DFT results

## beta-Ga2O3, Cd_Ga, octahedrally coordinated Ga site, q = -1, without phonon-carrier scattering, orientation-averaged
r²SCAN + T-matrix and Boltzmann transport results
remark: this method missed its lab check on dopants that give free carriers; the defect's scattering is probably a little low
lattice contribution to the thermal conductivity at room temperature with 1 × 10¹⁷ defects per cm³: 18.7 W/(m·K)
lattice thermal conductivity (LTC) with 1 × 10^18 defects/cm^3 at room temperature: 18.7 W/(m·K)
lattice thermal conductivity κl (300 K, 1e19 defects/cm³): 18.2 W/(m·K)
lattice contribution to the thermal conductivity at room temperature with 1 × 10²⁰ defects per cm³: 15.2 W/(m·K)
κL at room temperature with 1 × 10²¹ defects/cm³: 8.98 W/(m·K)